First-principles data

compound	space group	case	method	remark	result
monoclinic CoCu2In3	C2/m	-	r2SCAN meta-GGA	-	density of states within about 0.4 eV of the Fermi level 0.383 states/eV per atom
tetragonal ZrAuGa2	P4/mmm	neutral zirconium antisite on the gold site, 32-atom supercell, elemental reference states	HSE06 hybrid DFT	doubtful: it includes the strain energy of another functional's geometry	formation energy 0.4 eV
AgCu2	-	film with its surfaces parallel to the (11-20) planes, ~8 Å thick ({211} of the parent cubic lattice), outermost Ag replaced by Pt	HISS	-	density of states within about 0.2 eV of the Fermi level 0.195 states/eV per atom
RhZn	Pm-3m	(110) surface, 6.3 Å film	r2SCAN meta-GGA	-	mean distance to the nearest neighbour 2.554 Å; distance between the film's outermost nuclei 4.312 Å; shortest distance between two atoms 2.520 Å